| crystal | symmetry | case | method | remark | result |
|---|---|---|---|---|---|
| initially bare Cu(110), after adsorbing 1.4 O per nm² | - | reaction H2O(g) → O(surface) + H2(g), 0.72 nm² cell | RPBE//r2SCAN+rVV10 | r2SCAN+rVV10 missed its lab check | cumulative average reaction energy up to this coverage, starting from zero 1.21 eV |
| zinc-blende GaSb | #216 | Ta_i | r2SCAN+rVV10 | this charge state isn't settled | Bader charge of the Ta atom in charge state +1 0.81 e |
| amorphous SiO2 surface with an OH density of 4.1 nm⁻² | - | MoO2Cl2 adsorbed on a full inhibitor layer of trimethoxy(propyl)silane (bound by Si(nPr)(OMe)3 + H* → SiC5H13O2* + CH4O; 2.8 per nm²), less one molecule per cell,, surface cell area 1.45 nm², p = 10 Pa | transition-state theory on optB88-vdW//r2SCAN+rVV10 | not checked against measurements; one patch of a glass that a learned potential made; the slab has a lower form; with estimated vibrations | log₁₀ of the equilibrium fractional surface coverage of the undissociated molecule at 400 °C, reactions excluded -6.5 |
| CH3C(CH2)(CH3)N(a) → CH3C(CH3)N(a) + CH2(a) on the tungsten (110) surface | - | - | rev-vdW-DF2 | - | length of the breaking C-C bond at the TS 2.09 Å; ν_imag of the transition state (magnitude, slab frozen) 380 cm^-1; net adsorbate charge at the transition state from Bader analysis -1.47 e; zero-point energy contribution to the forward activation barrier -0.10 eV |
| Si(100)-(2×1):H (one H on each dimer atom) with 6.8 H per nm² replaced by Cl | - | removal of one surface atom as SiCl4(g), surface unit cell of 1.18 nm² | rev-vdW-DF2//r2SCAN+rVV10 | not checked against measurements; an upper bound | E_removal (easiest site found, any ligands from the surface) 5.40 eV |
| Br_S point defect in suspended monolayer GaS | - | - | r2SCAN+rVV10 | not checked against measurements | ΔH_f for q = 0 with solid Br and α-S as reservoirs 1.82 eV |
| the aqueous equilibrium [Mn(H2O)6]²⁺ + C3H4N2 ⇌ [Mn(C3H4N2)(H2O)5]²⁺ + H2O | - | ligand, in any protonation state: pyrazole | r2SCAN-D4/SMD//B3LYP-D4 with no outer waters | the same calculation in ωB97M-V/SMD missed its lab check; the method's mean absolute error on like measurements is 8.8 log units | common logarithm of the equilibrium binding constant at 25 °C 1.3 |
| t-ZrO2 (001) slab in vacuum (P42/nmc, 6 cation layers) | - | indexed in a 3.6 × 3.6 × 5.2 Å basis, double-sided replacement of oxygen with NH, 1 per side per 26 Å² cell | HSE06 on r2SCAN+rVV10 geometries | not checked against measurements; sensitive to the arrangement of H; the k-mesh can miss a band edge | electron affinity (EA) based on the bulk conduction band edge, averaged over the top and bottom surfaces 2.16 eV |